Computed values

DFT-HSE06 gives Ba₁₅PbZr₄Ti₁₂O₄₈ [No. 8] (NM calculation) a ρ_calc of 6.18 g/cm3.
r²SCAN+rVV10 gives PdIn₂ [No. 225] a ρ_calc of 8.67 g/cm3, a decomposition energy (negative if stable) of 19 meV per atom, a cohesive energy of 3.72 eV/atom and a DOS(EF) of 0.36 per eV per atom.
DFT-r2SCAN gives the Vac_O⁰ defect in Sr₄Sn₄O₁₁ [No. 1] a vacancy-induced change in total magnetic moment of 0.00 Bohr magnetons.
DFT-r2SCAN gives VFeCoGa [No. 216] a shear modulus of elasticity of 110 GPa and a Young modulus of 275 GPa.